Computed values

Crystal	Functional	Remark	Result
R-3m CuAlO2(01-12) on P-4m2 InGaAs2(112) [zincblende (110)]	r2SCAN+rVV10	-	interface separation energy 0.83 J/m2; smallest cross-interface atomic separation 2.15 Å; interfacial dipole energy -0.39 eV
film of ruthenium(0001) (P6_3/mmc) on indium monoselenide (0001) (P-6m2)	r2SCAN+rVV10	this method failed a lab check: work of separation	interface separation energy 1.12 J/m2
film of SrHg(111) (Pm-3m) on pentatantalum trisilicide (101) (I4/mcm)	r2SCAN+rVV10	-	interface separation energy 2.07 J/m2; smallest cross-interface atomic separation 2.76 Å; V_CPD -1.24 eV
rhodium(111)/polar orthorhombic hafnia-type zirconia(100)	r2SCAN+rVV10	this method failed a lab check: a work of adhesion's change between two substrates	work of interfacial separation per unit area 1.49 J/m2; interfacial work of adhesion (bounded above by 2γ of the metal) 1.49 J/m2; equilibrium wetting angle θeq 116 °
film of silica(110) (I-42d) on calcium cyanamide (01-12) (R-3m)	r2SCAN+rVV10	-	interface separation energy 1.02 J/m2; smallest cross-interface atomic separation 1.75 Å; interfacial dipole energy 1.32 eV
I-42m Cu2HgGeS4(001) on F-43m GaAs(100)	r2SCAN+rVV10	-	interface separation energy 1.21 J/m2; smallest cross-interface atomic separation 2.34 Å; interfacial dipole energy -0.46 eV
cadmium(0001)/W-terminated tungsten carbide (0001)	r2SCAN+rVV10	-	work of interfacial separation per unit area 2.26 J/m2; interfacial work of adhesion (bounded above by 2γ of the metal) 0.92 J/m2; equilibrium wetting angle θeq 0 °; equilibrium interfacial distance d0 2.63 Å
palladium(001)/hafnium germanate (112)	r2SCAN+rVV10	this method failed a lab check: a work of adhesion's change between two substrates	work of interfacial separation per unit area 1.74 J/m2; interfacial work of adhesion (bounded above by 2γ of the metal) 1.74 J/m2; equilibrium wetting angle θeq 100 °
film of zinc tungstate (010) (P2/c) on Ba2ZnAs2(010) (Ibam)	r2SCAN+rVV10	-	interface separation energy 0.96 J/m2; smallest cross-interface atomic separation 2.49 Å; interfacial dipole energy 2.13 eV
film of silver(III) oxide (010) (Fdd2) on indium sulfide (001) (I4_1/amd)	r2SCAN+rVV10	-	interface separation energy 1.50 J/m2; smallest cross-interface atomic separation 1.60 Å; interfacial dipole energy 0.46 eV
film of ditantalum nitride (11-2-1) (P-31m) on diplatinum silicide (101) (I4/mmm)	r2SCAN+rVV10	-	interface separation energy 3.28 J/m2; smallest cross-interface atomic separation 2.60 Å; V_CPD -0.73 eV
film of nickel(110) (Fm-3m) on germanium dioxide (100) (P4_2/mnm)	r2SCAN+rVV10	this method failed a lab check: work of separation	interface separation energy 1.48 J/m2
Fm-3m HoS(100) on Cmc21 SrBi2Ta2O9(100)	r2SCAN+rVV10	this method failed a lab check: work of separation	interface separation energy 2.71 J/m2
film of Ir2Si(100) (Pnma) on SrPd2(100) (Fd-3m)	r2SCAN+rVV10	-	interface separation energy 2.89 J/m2; smallest cross-interface atomic separation 2.47 Å; V_CPD 0.85 eV
film of strontium pyrotantalate (010) (Cmcm) on osmium diphosphide (101) (Pnnm)	r2SCAN+rVV10	-	interface separation energy 0.71 J/m2; smallest cross-interface atomic separation 1.78 Å; interfacial dipole energy -1.60 eV
film of nickel monosilicide (001) (Pnma) on iron platinum (001) (P4/mmm)	r2SCAN+rVV10	-	interface separation energy 4.29 J/m2; smallest cross-interface atomic separation 2.30 Å; V_CPD 0.07 eV